Q: What does SCAN give for VTiC2 [P4/mmm] (remark: doubtful: it includes the strain energy of another functional's geometry)?
A: The ΔH_mix relative to TiC (Fm-3m) and VC (Fm-3m) is 14.72 meV atom⁻¹.